First-principles data

Calculations on a nitrogen dopant on a sulfur site in trigonal Sr₂Zn₂O₂SeS in P3m1 with DD-RSH-CAM (remark: further charges may be stable) yield an acceptor ionization energy (0/1-) of 1.63 eV and an acceptor level (0/1-) below Ec of 2.37 eV.
With DFT-HSE06, we obtain for Se on Br's site in CuAlBr4 in P-42c (remark: further charges may be stable) an acceptor ionization energy (0/1-) of 1.73 eV and an acceptor level (0/1-) below Ec of 2.25 eV.
Calculations on an oxygen vacancy defect in orthorhombic Sr₃GeO in Pnma with r2SCAN+rVV10 with HSE06 band edges (remark: further charges may be stable) yield a donor level (1+/0) above Ev of 0.41 eV and a donor ionization energy (1+/0) of 0.32 eV.
Calculations on a hydrogen interstitial in rhombohedral ordered CdSe₀.₂S₀.₈ in R3m with DD-RSH-CAM yield a donor level (1+/0) above Ev of 2.20 eV, a donor ionization energy (1+/0) of 0.02 eV, an acceptor ionization energy (0/1-) of 2.22 eV and an acceptor level (0/1-) below Ec of 0.00 eV.
With DD-RSH-CAM, we obtain for a lithium dopant on a zinc site in monoclinic zinc metasilicate pyroxene (crystallographic site 4e, x/a = 0, y/b = 0.77, z/c = 0.25) (remark: further charges may be stable) an acceptor ionization energy (0/1-) of 2.66 eV and an acceptor level (0/1-) below Ec of 5.16 eV.
With DFT-HSE06, we obtain for F on O's site in rhombohedral LaGaO3 in R-3c a transition level (1+/1-) above Ev of 5.24 eV and a transition level (1+/1-) below Ec of 0.23 eV.
Calculations on Ta on Zr's site in ZrP2O7 in Pnnm with r2SCAN with HSE06 band edges (remark: further charges may be stable; The perfect crystal gains by a distortion that a defect or a carrier set off in another calculation, so it is probably unstable at 0 K, and these numbers are for the undistorted form) yield a donor level (1+/0) above Ev of 4.75 eV and a donor ionization energy (1+/0) of 1.32 eV.
Calculations on a copper interstitial neighboring a zinc dopant on an aluminum site in sapphire (alumina) with DFT-HSE06 (remark: Zn_Al–Cu_i(+2) can rearrange into a lower defect; Zn_Al–Cu_i can rearrange into a lower defect) yield a double donor level (2+/1+) above Ev of 1.19 eV and a double donor level (2+/1+) below Ec of 6.92 eV.
With DD-RSH-CAM, we obtain for a hydrogen interstitial in chalcopyrite zinc silicon arsenide a transition level (1+/1-) above Ev of 0.90 eV and a transition level (1+/1-) below Ec of 0.87 eV.
Calculations on a nitrogen vacancy defect in orthorhombic Zn₂VN₃ in Cmc2₁ (8b position, fractional coordinates 0.15, 0.18, 0.39) with r2SCAN with HSE06 band edges yield a triple donor level (3+/2+) above Ev of 0.14 eV, a triple donor level (3+/2+) below Ec of 2.20 eV, a double donor level (2+/1+) above Ev of 0.80 eV, a double donor level (2+/1+) below Ec of 1.55 eV, a donor level (1+/0) above Ev of 1.75 eV and a donor ionization energy (1+/0) of 0.60 eV.
Calculations on a magnesium dopant on an yttrium site in rhombohedral La₃YO₆ in R3̄ (site at 0 0 0, multiplicity 3, Wyckoff letter a) with DFT-HSE06 yield a transition level (1+/1-) above Ev of 1.04 eV and a transition level (1+/1-) below Ec of 4.35 eV.
Calculations on a silicon dopant on a gallium site in tetragonal ordered Ga₀.₅Al₀.₅Sb in P4̄m2 with r2SCAN+rVV10 with HSE06 band edges yield a donor level (1+/0) above Ev of 1.09 eV and a donor ionization energy (1+/0) of 0.01 eV.
With DD-RSH-CAM, we obtain for interstitial Mo in zinc-blende GaAs in F-43m a double donor level (2+/1+) above Ev of 0.52 eV, a double donor level (2+/1+) below Ec of 1.01 eV, a donor level (1+/0) above Ev of 0.98 eV and a donor ionization energy (1+/0) of 0.55 eV.
With DFT-HSE06, we obtain for a zirconium dopant on a scandium site in orthorhombic ScInS₃ in Cmc2₁ a donor level (1+/0) above Ev of 2.00 eV, a donor ionization energy (1+/0) of 0.67 eV, an acceptor ionization energy (0/1-) of 2.14 eV and an acceptor level (0/1-) below Ec of 0.54 eV.
With r2SCAN with HSE06 band edges, we obtain for an aluminum dopant on a silicon site in monoclinic Cu₂ZnSiSe₂S₂ in C2 an acceptor ionization energy (0/1-) of 0.11 eV and an acceptor level (0/1-) below Ec of 1.95 eV.
Calculations on a cadmium vacancy defect in tetragonal ordered CdTe₀.₅Se₀.₂₅S₀.₂₅ in I4̄2m with DD-RSH-CAM yield a transition level (2+/0) above Ev of 0.45 eV, a transition level (2+/0) below Ec of 1.31 eV, an acceptor ionization energy (0/1-) of 0.94 eV, an acceptor level (0/1-) below Ec of 0.82 eV, a double acceptor level (1-/2-) above Ev of 1.09 eV and a double acceptor level (1-/2-) below Ec of 0.67 eV.